Q: What does r²SCAN give for LaRu2P2 in I4/mmm (remark: without LO-TO splitting)?
A: The highest Γ-point phonon frequency is 397 1/cm.